Calculated properties

crystal & system & theory & remark & final-state energy relative to the isolated neutral site and gas-phase H$_2$S [eV] \\
\hline
V_O defect in the interface region of a-SiO$_2$ on a-InGaZnO$_4$, interface model 2 & 1.8 Å into the amorphous SiO2 from interface 1, total charge 0, reaction: among the atoms of Si-Si + H2S, a step that breaks In-O, In-O, In-O, Zn-O, O-H and Si-S and forms In-O, In-O, In-O, In-S, Zn-S, Zn-O and Si-H & HISS & one path at one site in one model; may include a change elsewhere in the stack; only one step of a longer route, starting from an intermediate; not checked against measurements & -3.40 \\